First-principles data

[r2SCAN+rVV10] ScSbN in Cmce: volume = 18.1 Å³/atom
[r2SCAN+rVV10] O5 Pb2 Ti1 in Pc: volume = 13.2 Å³/atom
[r2SCAN+rVV10] F2 Nb1 Te1 in P6/mmm: volume = 26.2 Å³/atom
[r2SCAN] Ba1 Pd1 Sn1 in P2₁/c: volume = 29.3 Å³/atom
[r2SCAN+rVV10] Mg2O(CN2) in R-3m: volume = 10.0 Å³/atom
[r2SCAN+rVV10] In3SbS4 in Pmn21: volume = 25.5 Å³/atom
[r2SCAN+U] F4 Fe1 Pd1 in Cmmm: volume = 13.1 Å³/atom
[r2SCAN] rock-salt HfC in Fm-3m, no spin: volume = 12.5 Å³/atom
[r2SCAN] Ga1 Ge2 Li1 Mn2 in P4mm: volume = 16.2 Å³/atom
[r2SCAN+rVV10] La2CoSb3 in P63/mmc: volume = 27.6 Å³/atom
[r2SCAN] Ir3 Si4 W1 in C2/m: volume = 14.2 Å³/atom
[r2SCAN+rVV10] Bi3 La1 O6 in Cmcm: volume = 17.5 Å³/atom
[r2SCAN+rVV10] Au2 O5 Pt1 in P2₁/c: volume = 12.8 Å³/atom
[r2SCAN+rVV10] Rh2 Se3 in Pbcn, no spin: volume = 18.1 Å³/atom
[r2SCAN] Mn3 Nb2 Zn1 in P6₃/mmc: volume = 14.8 Å³/atom
[r2SCAN+rVV10] O5 Ru1 Ta1 in C2: volume = 11.1 Å³/atom